First-principles data

Calculations on ordered PbI0.5BrCl0.5 (Pmc21) with r2SCAN with spin-orbit coupling yield a Rashba coefficient of the conduction edge in r2SCAN of 0.49 eV Å, a share of the conduction edge's spins on one axis in r2SCAN of 77 %, an overall share of the conduction edge's spins on one axis in r2SCAN of 77 % and a valley splitting of the valence edge in r2SCAN of 0.000 meV.
Calculations on CuZnTeI (R3m) with r2SCAN with spin-orbit coupling yield a Rashba coefficient of the conduction edge in r2SCAN of 0.20 eV Å, a share of the conduction edge's spins on one axis in r2SCAN of 50 % and a valley splitting of the valence edge in r2SCAN of 0.000 meV.